triclinic Sc2IrNi2Pt (#1) by HSE12s => density of electronic states g(E) within roughly 0.4 eV on either side of the Fermi level 0.592 states/eV per atom
Mn2Al3Ga3 (C222), +2.4% biaxial strain in the (001) plane by v2-sregTM => density of electronic states g(E) within roughly 0.2 eV on either side of the Fermi level 0.311 states/eV per atom, DOS spin polarization near EF 67.37 %, maximum site-projected spin moment 2.093 Bohr magnetons
epsilon1-Cu3Ge, +2% uniaxial strain along [100], other dimensions held by DFT (r2SCAN) => mean nearest-neighbour (NN) spacing 2.579 Å, shortest center-to-vertex distance in the Cu coordination polyhedron 2.570 Å, d_max from Cu to its first coordination shell 2.667 Å
A15 Ti3Sb by PET-MAD-S 1.6 (machine-learned potential) => E_f -0.46 eV/atom
trigonal SnPtSSe3 (#156), +2.25% shear strain between [0001] and [11-20] by rev-vdW-DF2 => density of electronic states g(E) within roughly 0.2 eV on either side of the Fermi level 0.099 states/eV per atom, energy difference ΔE with respect to the unstrained lattice 0.486 meV/atom, shear stress component 0.307 GPa
tetragonal AuCu2AsSe4 (#111) by PET-OMAD-S (machine-learned potential) => cell volume per atom 19.5 Å³ per atom
B2 MnRh, spins parallel by PBEsol+SOC => density of electronic states g(E) within roughly 0.4 eV on either side of the Fermi level 0.779 states/eV per atom, maximum site-projected spin moment 3.391 Bohr magnetons, maximum absolute site-resolved orbital moment m_orb 0.023 Bohr magnetons [observed: MnRh (tetragonal CuAu (L1_0) type, P4/mmm): ordered moment = 2.3 μB (for Mn, 77 K, neutron diffraction)]
trigonal ordered Mg0.25Cd0.75Se0.25Te0.75 (#156), -1.2% biaxial strain in the (0001) plane by DFT (r2SCAN) => optical absorption threshold at 10 per micron 2.842 eV, spectral reflectance at 589 nm 23.04 %, refractive index n (λ = 589 nm) 2.837, 589 nm extinction coefficient 0.149, refractive index n (λ = 193 nm) 1.741, 193 nm extinction coefficient 2.032
triclinic NbVPt14 (#2) by DFT (r2SCAN) => E_f -0.35 eV/atom
tetragonal Ag3BiSe4 (#121) by WC => calculated band gap 0.00 eV
Nb7In (Cmmm), at 3 GPa by GAM => cell volume per atom 18.3 Å³ per atom
trigonal Pt3Zn2Sn (#164) by AM05 => density of electronic states g(E) within roughly 0.2 eV on either side of the Fermi level 0.424 states/eV per atom